Computed values

mBEEF run on intermetallic PdCu3 (space group P63/mmc), neutral nitrogen at an interstitial site, Pd-rich environment, 24 atoms per supercell (remark: doubtful: it includes the strain energy of another functional's geometry) finished: formation energy = 1.7 eV
GGA-PBEsol run on intermetallic TiTa2Nb2(1 0 0) (space group C2/m), film thickness 13.4 Å finished: surface energy = 2.9 J/m2